Calculated properties

[DFT-r2SCAN] low-density amorphous InGaZnO4 (5.24 g/cm³), O atom (bonded to 1 In, 1 Ga and 1 Zn at 1.81 to 2.09 Å), sample 5, generated by quenching, no defect introduced (remark: such values missed their lab check; a learned potential made the glass): ¹⁷O quadrupolar coupling constant C_Q = 4.21 MHz, electric field gradient asymmetry parameter = 0.77
[DFT-r2SCAN] amorphous indium gallium zinc oxide with an atomic ratio of In:Ga:Zn = 4:2:3, O atom (bonded to 2 In and 2 Zn; 3.03 Å from the defect) at an O vacancy holding one H (charge +1; as H on metal; the missing O was bonded to 1 In, 1 Ga and 2 Zn; nearest metals Zn at 1.9 Å, Zn at 2.0 Å, Ga at 2.9 Å, Ga at 3.0 Å and In at 3.7 Å) (remark: such values missed their lab check; a learned potential made the glass; includes a lasting rearrangement of the glass): ¹⁷O quadrupolar coupling constant C_Q = 2.71 MHz, electric field gradient asymmetry parameter = 0.56
[DFT-r2SCAN] In-Ga-O in the amorphous phase (In:Ga at. ratio 1:2), O atom (bonded to 1 In and 2 Ga; 3.11 Å from the defect) at an O vacancy holding one H (charge +1; as H on metal; the missing O was bonded to 4 Ga; nearest metals Ga at 1.8 Å, Ga at 2.0 Å, Ga at 2.2 Å, Ga at 2.2 Å and Ga at 3.3 Å) (remark: such values missed their lab check; a learned potential made the glass): ¹⁷O quadrupolar coupling constant C_Q = 5.48 MHz, electric field gradient asymmetry parameter = 0.20
[HSE06 on r2SCAN geometries] am-In2O3, O atom (bonded to 3 In; 3.61 Å from the defect) at interstitial H (charge -1; as a hydroxyl; nearest metals In at 2.7 Å, In at 2.8 Å, In at 2.9 Å, In at 3.0 Å and In at 3.1 Å) (remark: such values missed their lab check; a learned potential made the glass; it may ionize in a larger cell; metals trap two of the electrons, and in HSE06 such forms are almost never as stable as charge +1): ¹⁷O quadrupolar coupling constant C_Q = 5.32 MHz
[DFT-r2SCAN] amorphous indium gallium zinc oxide with an atomic ratio of In:Ga:Zn = 1:3:6, O atom (bonded to 3 Zn at 1.85 to 1.94 Å), sample 3, generated by quenching, no defect introduced (remark: such values missed their lab check; a learned potential made the glass): ¹⁷O quadrupolar coupling constant C_Q = 4.72 MHz, electric field gradient asymmetry parameter = 0.29
[LAK on r2SCAN geometries] amorphous indium gallium zinc oxide with an atomic ratio of In:Ga:Zn = 1:4:1, O atom (bonded to 3 Ga; 2.95 Å from the defect) at interstitial H (charge -1; as H on metal; nearest metals Ga at 1.6 Å, Ga at 2.5 Å, In at 2.7 Å, Ga at 2.9 Å and Ga at 3.4 Å) (remark: such values missed their lab check; a learned potential made the glass; usually not the lowest form at this charge): ¹⁷O quadrupolar coupling constant C_Q = 5.31 MHz
[DFT-r2SCAN] amorphous indium gallium zinc oxide with an atomic ratio of In:Ga:Zn = 2:2:1, O atom (bonded to 1 In, 1 Ga and 2 Zn; 3.74 Å from the defect) at interstitial H (charge -1; as a hydroxyl; nearest metals Ga at 2.4 Å, In at 2.4 Å, Zn at 2.5 Å, Zn at 2.7 Å and In at 3.1 Å) (remark: such values missed their lab check; a learned potential made the glass; metals trap two of the electrons, and in HSE06 such forms are almost never as stable as charge +1; includes a lasting rearrangement of the glass): ¹⁷O quadrupolar coupling constant C_Q = -3.51 MHz, electric field gradient asymmetry parameter = 0.76
[DFT-r2SCAN] amorphous indium gallium zinc oxide with an atomic ratio of In:Ga:Zn = 3:1:1, O atom (bonded to 2 In and 1 Zn at 1.95 to 2.07 Å), sample 4, generated by quenching, no defect introduced (remark: such values missed their lab check; a learned potential made the glass): ¹⁷O quadrupolar coupling constant C_Q = 4.61 MHz, electric field gradient asymmetry parameter = 0.22
[LAK on r2SCAN geometries] amorphous indium gallium zinc oxide with an atomic ratio of In:Ga:Zn = 1:1:2, O atom (bonded to 1 In, 1 Ga and 1 Zn; 3.31 Å from the defect) at interstitial H (charge +1; as a hydroxyl; nearest metals Ga at 2.4 Å, Zn at 2.5 Å, Ga at 3.2 Å, In at 3.3 Å and In at 3.6 Å) (remark: such values missed their lab check; a learned potential made the glass): ¹⁷O quadrupolar coupling constant C_Q = 4.00 MHz
[LAK on r2SCAN geometries] amorphous indium gallium zinc oxide with an atomic ratio of In:Ga:Zn = 10:1:1, O atom (neighbours Zn at 2.02 Å (which has 5 O), In at 2.12 Å (5 O), In at 2.19 Å (6 O), In at 2.23 Å (6 O); 2.54 Å from the defect) at an O vacancy (charge 0; the missing O was bonded to 4 In; nearest metals In at 1.7 Å, In at 2.3 Å, In at 2.6 Å, In at 2.7 Å and Ga at 3.4 Å) (remark: such values missed their lab check; a learned potential made the glass; it may ionize in a larger cell): ¹⁷O quadrupolar coupling constant C_Q = -1.19 MHz, electric field gradient asymmetry parameter = 0.56
[LAK on r2SCAN geometries] amorphous indium gallium zinc oxide with an atomic ratio of In:Ga:Zn = 3:1:2, O atom (bonded to 2 In, 1 Ga and 1 Zn; 2.95 Å from the defect) at interstitial H (charge -1; as a hydroxyl; nearest metals Zn at 2.2 Å, In at 2.4 Å, In at 2.6 Å, In at 2.7 Å and Ga at 3.0 Å) (remark: such values missed their lab check; a learned potential made the glass; metals trap two of the electrons, and in HSE06 such forms are almost never as stable as charge +1): ¹⁷O quadrupolar coupling constant C_Q = 3.18 MHz
[r2SCAN with semicore states] amorphous In-Ga-Zn oxide (In:Ga:Zn = 1:3:2), O atom (bonded to 1 In and 2 Ga at 1.87 to 2.20 Å), defect-free, quenched sample 1 (remark: such values missed their lab check; a learned potential made the glass): ¹⁷O quadrupolar coupling constant C_Q = 4.90 MHz
[LAK on r2SCAN geometries] In-Zn-O in the amorphous phase (In:Zn at. ratio 1:5), O atom (bonded to 1 In and 3 Zn at 1.96 to 2.13 Å) (the higher in coupling of 2 such), sample 2, generated by quenching, no defect introduced (remark: such values missed their lab check; a learned potential made the glass): ¹⁷O quadrupolar coupling constant C_Q = 1.74 MHz
[HSE06 on r2SCAN geometries] In-Zn-O in the amorphous phase (In:Zn at. ratio 2:1), O atom (bonded to 4 In; 3.49 Å from the defect) at an O vacancy holding two H (charge +2; as one H on metal and a hydroxyl; the missing O was bonded to 4 In; nearest metals In at 2.1 Å, In at 2.2 Å, In at 2.7 Å, In at 3.1 Å and In at 3.5 Å) (remark: such values missed their lab check; a learned potential made the glass): ¹⁷O quadrupolar coupling constant C_Q = -2.35 MHz
[DFT-r2SCAN] amorphous indium gallium zinc oxide with an atomic ratio of In:Ga:Zn = 2:1:2, O atom (bonded to 1 In, 1 Ga and 1 Zn; 2.71 Å from the defect) at an O vacancy holding two H (charge +2; as one H on metal and a hydroxyl; the missing O was bonded to 2 In, 1 Ga and 1 Zn; nearest metals Zn at 1.9 Å, In at 2.2 Å, Ga at 2.4 Å, In at 2.6 Å and Zn at 3.2 Å) (remark: such values missed their lab check; a learned potential made the glass): ¹⁷O quadrupolar coupling constant C_Q = 4.24 MHz, electric field gradient asymmetry parameter = 0.47
[DFT-r2SCAN] In-Zn-O in the amorphous phase (In:Zn at. ratio 1:2), O atom (bonded to 1 In and 3 Zn; 2.94 Å from the defect) at an O vacancy (charge 0; the missing O was bonded to 2 In and 2 Zn; nearest metals In at 2.0 Å, Zn at 2.0 Å, Zn at 2.1 Å, In at 2.4 Å and Zn at 3.4 Å) (remark: such values missed their lab check; a learned potential made the glass; it may ionize in a larger cell): ¹⁷O quadrupolar coupling constant C_Q = -4.12 MHz, electric field gradient asymmetry parameter = 0.87
[DFT-r2SCAN] amorphous indium gallium zinc oxide with an atomic ratio of In:Ga:Zn = 2:1:3, O atom (bonded to 2 In and 1 Zn; 3.00 Å from the defect) at interstitial H (charge -1; as a hydroxyl; nearest metals Zn at 2.3 Å, Zn at 2.4 Å, Zn at 2.5 Å, In at 2.5 Å and Zn at 2.7 Å) (remark: such values missed their lab check; a learned potential made the glass; it may ionize in a larger cell; metals trap two of the electrons, and in HSE06 such forms are almost never as stable as charge +1; includes a lasting rearrangement of the glass): ¹⁷O quadrupolar coupling constant C_Q = 4.22 MHz, electric field gradient asymmetry parameter = 0.75
[DFT-r2SCAN] Ga-Zn-O in the amorphous phase (Ga:Zn at. ratio 5:1), O atom (bonded to 3 Ga at 1.84 to 1.95 Å), sample 1, generated by quenching, no defect introduced (remark: such values missed their lab check; a learned potential made the glass): ¹⁷O quadrupolar coupling constant C_Q = 5.25 MHz, electric field gradient asymmetry parameter = 0.86
[DFT-r2SCAN] In-Zn-O in the amorphous phase (In:Zn at. ratio 1:1), O atom (bonded to 2 In and 1 Zn; to 2 In and 2 Zn without the defect; 3.33 Å from the defect) at an O vacancy (charge +2; the missing O was bonded to 1 In and 3 Zn; nearest metals Zn at 2.3 Å, Zn at 2.3 Å, Zn at 2.5 Å, In at 2.5 Å and Zn at 3.0 Å) (remark: such values missed their lab check; a learned potential made the glass): ¹⁷O quadrupolar coupling constant C_Q = 3.25 MHz, electric field gradient asymmetry parameter = 0.38
[DFT-r2SCAN] amorphous indium gallium zinc oxide with an atomic ratio of In:Ga:Zn = 5:1:6, O atom (bonded to 1 In and 3 Zn; 3.24 Å from the defect) at interstitial H (charge -1; as a hydroxyl; nearest metals In at 2.5 Å, In at 2.6 Å, Zn at 2.6 Å, Zn at 2.7 Å and In at 2.9 Å) (remark: such values missed their lab check; a learned potential made the glass; it may ionize in a larger cell; metals trap two of the electrons, and in HSE06 such forms are almost never as stable as charge +1; includes a lasting rearrangement of the glass; the sign means little, as η is near 1): ¹⁷O quadrupolar coupling constant C_Q = -1.84 MHz, electric field gradient asymmetry parameter = 1
[HSE06 on r2SCAN geometries] amorphous In-Zn oxide (In:Zn = 1:3), O atom (bonded to 3 In and 1 Zn at 1.92 to 2.38 Å), defect-free, quenched sample 2 (remark: such values missed their lab check; a learned potential made the glass): ¹⁷O quadrupolar coupling constant C_Q = -1.70 MHz
[LAK on r2SCAN geometries] amorphous indium gallium zinc oxide with an atomic ratio of In:Ga:Zn = 2:1:1, O atom (bonded to 1 In, 1 Ga and 1 Zn at 1.85 to 2.03 Å), sample 1, generated by quenching, no defect introduced (remark: such values missed their lab check; a learned potential made the glass): ¹⁷O quadrupolar coupling constant C_Q = 5.01 MHz
[LAK on r2SCAN geometries] In-Ga-O in the amorphous phase (In:Ga at. ratio 3:1), O atom (bonded to 4 In; 3.56 Å from the defect) at an O vacancy (charge +2; the missing O was bonded to 3 In; nearest metals In at 2.2 Å, In at 2.3 Å, In at 2.3 Å, In at 3.6 Å and In at 3.6 Å) (remark: such values missed their lab check; a learned potential made the glass): ¹⁷O quadrupolar coupling constant C_Q = -2.59 MHz
[DFT-r2SCAN] amorphous indium gallium zinc oxide with an atomic ratio of In:Ga:Zn = 5:1:3, O atom (bonded to 1 In and 2 Ga; 2.90 Å from the defect) at an O vacancy holding one H (charge +1; as H on metal; the missing O was bonded to 2 In, 1 Ga and 1 Zn; nearest metals Ga at 2.0 Å, In at 2.3 Å, In at 2.5 Å, Zn at 2.5 Å and In at 3.4 Å) (remark: such values missed their lab check; a learned potential made the glass): ¹⁷O quadrupolar coupling constant C_Q = 5.50 MHz, electric field gradient asymmetry parameter = 0.57